Computed values

Calculations on the (010) surface of AuSnSbTe3 in P21/m (4.3 Å film) with HISS (remark: doubtful: it includes the strain energy of another functional's geometry) yield a surface energy σ of 0.10 J m⁻².
With DFT-r2SCAN, we obtain for Hf3RuZn2 in P4/mmm a formation energy of -0.43 eV per atom.
With rVV10, we obtain for Sb2CrS6 in C2/m a lowest zone-center optical phonon frequency (negative if imaginary) of 54.41 cm-1.
With DFT-r2SCAN, we obtain for a thin (100)-oriented layer of BaMgAsF (about 11 Å thick, orientation given in the ordered crystal's axes, with bismuth in place of the outermost arsenic) an E_vac − E_VBM of 3.22 eV.